Computed values

Crystal  Symmetry  Functional  Result
Al2Zr2GeO6(BO3)2  C2  r2SCAN  magnetic moment 0.00 Bohr magnetons per atom
monoclinic As2NiS4  P21/c, monoclinic  an optimally tuned hybrid (PBE-based, with a spin-orbit correction)  min. direct gap minus Eg (optimally tuned hybrid DFT) 0.37 eV
tetragonal FePTa4  P4/mcc, tetragonal  r2SCAN  compression modulus 230 GPa
tetragonal AuB2Be4Cu9S20Si4  I-4, tetragonal  r2SCAN  r2SCAN-BTE phonon thermal conductivity at room temperature, maximised over all directions 1.26 W/mK